Task: estimate the r2SCAN result for YSnS (space group P4/nmm).
Answer: n(Y 4d) per atom summed over filled states 1.8, n(Sn 5s) per atom summed over filled states 1.4, occupied Sn 5s band center relative to the Fermi level -7.38 eV, n(Sn 5p) per atom summed over filled states 2.8, n(S 3p) per atom summed over filled states 4.8 and occupied S 3p band center relative to the Fermi level -3.64 eV

Q: What does r²SCAN+rVV10 give for C₇H₁₀F₆O₃ (space group P2₁)?
A: The E_form is -0.91 eV atom⁻¹.

Q: What does r2SCAN give for Na₂Li₈U₁₁W₂O₄₄ (space group P1̄)?
A: The energy offset between the first and second valence bands is 0.05 eV.

Task: estimate the r2SCAN result for CaAg₂In₂ (space group C2/m).
Answer: lightness in the CIE L*a*b* color space 83, a* -1, CIELAB b* (+ yellow, − blue) 3 and C* (CIELAB color) 4

Task: estimate the r2SCAN result for PdAu₂Sn₄ (space group C2/m).
Answer: width of the hyperbolic region 0.00 eV and mean imaginary part of the interband dielectric function from 800 to 2500 nm 53

Task: estimate the r²SCAN+U shifted to the HSE06 gap result for La₂TiVO₆ (space group P2₁/c).
Answer: n(589 nm) at 3° from the a axis 3.84, refractive index at 589 nm nearly normal to the ab plane 3.99 and nb(589 nm) 4.16

Q: What does r²SCAN+rVV10 shifted to the HSE06 gap give for Ba2HfSe4 (space group P21/m)?
A: The long-wavelength index of refraction is 2.32, the electronic contribution to the dielectric constant is 5.38, the index of refraction at 589 nm is 2.47, the long-wavelength Δn is 0.025, the optical birefringence at 589 nm is 0.025 and the Abbe number Vd is 11.

Task: estimate the r²SCAN+rVV10 result for C₁₃H₈N₃O₇Re (space group P1̄).
Answer: energy above the convex hull 190 meV per atom, E_coh per atom 5.50 eV atom⁻¹, crystal density 2.33 g/cm³ and ΔHf (incl. SOC) -0.463 eV atom⁻¹

Task: estimate the r²SCAN + SOC result for Sn₃Te₂I₂ (space group C2/m).
Answer: SOC-induced valence-band spin splitting 0.00 meV, coefficient α of the SOC-induced valence-band spin splitting 0.00 eV Å, magnitude of the conduction-band spin splitting 0.00 meV and spin-splitting parameter α of the conduction band 0.00 eV Å

Task: estimate the r2SCAN result for Sr₂PdCmO₆ (space group P2₁/c).
Answer: size of the spin moment μS per curium atom with spin-orbit interaction included 5.31 μB and net spin magnetisation including spin-orbit coupling 5.83 μB per formula unit

Task: estimate the r²SCAN+U result for InVF6 (space group P-31c).
Answer: Curie–Weiss temperature -0.42 K

Q: What does r2SCAN give for Ca2YPaN4 (space group P2/m)?
A: The calculated E_gap is 1.61 eV.